Computed values

r2SCAN predicts that orthorhombic B3 Ge1 (Imma) (remark: without LO-TO splitting) has a top optical phonon of 1049 cm-1.